First-principles data

At the detailed balance with unit sticking on r2SCAN+rVV10//rev-vdW-DF2 level, Al(C2H5)2Cl adsorbed on RhAl(110) exposing both Al and Rh atoms (remark: the same calculation in rev-vdW-DF2 missed its lab check on binding energies) shows a log10 of the desorption rate constant in s⁻¹ (200 °C) of -2.5, a log10 of the desorption rate constant in s⁻¹ (300 °C) of 1.1 and a log10 of the desorption rate constant in s⁻¹ (400 °C) of 3.7. At the r2SCAN level, the (-131) twin boundary in m-HfO2 (remark: not checked against measurements) shows a work of separation to the crystal's plain, relaxed faces of 2.98 J/m² and a work of cleaving the perfect crystal on the boundary's planes of 4.34 J/m². At the scalar-relativistic CCSD(T) level, an isolated Ne⁰–Ba⁰ atom pair (lowest-energy state found, with respect to the isolated atoms) (remark: not checked against measurements) shows an interaction energy (2 Å apart) of 2.426 eV, an interaction energy (2.2 Å apart) of 1.179 eV, an interaction energy (2.4 Å apart) of 0.613 eV, an interaction energy (2.6 Å apart) of 0.358 eV, an interaction energy (2.8 Å apart) of 0.237 eV and an interaction energy (3 Å apart) of 0.172 eV. According to LAK on r2SCAN geometries, an O atom (bonded to 1 In and 2 Ga; 3.16 Å from the defect) at an O vacancy holding one H (charge -1; as H on metal; the missing O was bonded to 2 In and 1 Ga; nearest metals Ga at 1.5 Å, In at 2.0 Å, In at 2.4 Å, Ga at 3.0 Å and Ga at 3.4 Å) in a-In-Ga-O (cation ratio In:Ga = 1:2) (remark: such values missed their lab check; a learned potential made the glass; metals trap two of the electrons, and in HSE06 such forms are almost never as stable as charge +1) has a quadrupole coupling C_Q of ¹⁷O of 5.94 MHz.